We ran r2SCAN+rVV10 on the MoS<sub>2</sub>(0001) [P6<sub>3</sub>/mmc]/GaSb(111)A [F-43m] interface and found that its ideal work of separation is 0.36 J/m^2, its smallest cross-interface atomic separation is 3.14 Å and its interfacial dipole shift is 0.69 eV.
We ran dielectric-dependent PBE0 on Zn<sub>0.8</sub>Zr<sub>0.2</sub>O<sub>1.2</sub>/GaN (remark: a learned potential made the glass) and found that its theoretical electronic band gap of the insulating layer is 3.835 eV.
Measurements on CdSnAs2 (I-42d) find an electronic permittivity of 13.69 (chalcopyrite). When cadmium tin arsenide (space group #122) is calculated with DFT-HSE06 (remark: a coarse k-mesh leaves it low), the ε<sub>∞</sub> is 11.2.
We ran DFT-HSE06 on P replacing Si at the interface between C49-TiSi<sub>2</sub>(010) and Si(001) (1.69·10¹⁴ at./cm²) (remark: the contact is strongly strained; an idealized interface; the same calculation in r2SCAN failed its lab check) and found that its relative energy when substituting for Si in the bulk-like region of Si (main interface site = 0) is 1.73 eV, its ΔE (substituting for Si in Si atomic layer 3, relative to the main interface site) is 1.15 eV, its relative energy of the impurity substituting for Si in the first C49-TiSi<sub>2</sub> atomic layer, referenced to the main interface site is 0.00 eV and its relative energy of a dopant substituting for Si in bulk C49-TiSi<sub>2</sub> (main interface site = 0) is 1.06 eV.
We ran r2SCAN+rVV10 with HSE06 band edges on the HfB<sub>12</sub>(100) [Fm-3m]/AlGaN<sub>2</sub>(100) [Pmc2<sub>1</sub>] [wurtzite (11-20)] interface (remark: this method failed a lab check: a barrier's change between two metals on one substrate) and found that its electron Schottky barrier is 1.94 eV and its hole Schottky barrier is 2.45 eV.
When a SnS<sub>2</sub>/Mo<sub>0.75</sub>W<sub>0.25</sub>S<sub>2</sub> heterobilayer is calculated with r2SCAN+rVV10, the interlayer binding energy is 15.03 meV/Å^2, the interfacial distance is 3.392 Å and the dipole-induced potential step at the interface is -0.037 eV.
We ran r2SCAN+rVV10 with HSE06 band edges on the PtGe<sub>2</sub>(010) [Pnnm]/CuFeO<sub>2</sub>(01-12) [R-3m] interface (remark: this method failed a lab check: a barrier's change between two metals on one substrate) and found that its electron Schottky barrier is 0.71 eV and its hole Schottky barrier is 1.01 eV.
We ran r2SCAN+rVV10 with HSE06 band edges on a TlBiS<sub>2</sub>(10-14) [R-3m]/TiPtGe(110) [F-43m] junction and found that its band offset VBM(TlBiS<sub>2</sub>) − VBM(TiPtGe) is 0.28 eV.